cubic SrAuGa (space group P213) / r²SCAN+rVV10 / volume per atom: 25.7 Å³ per atom
orthorhombic CsLuZnS3 (space group Cmcm) / r²SCAN+rVV10 / volume per atom: 25.8 Å³ per atom
tetragonal ZrOTe (space group P4/nmm) / DFT (r2SCAN) / volume per atom: 20.7 Å³ per atom
Pb27AuTi2O33 (space group P1) / r²SCAN+rVV10 / volume per atom: 18.1 Å³ per atom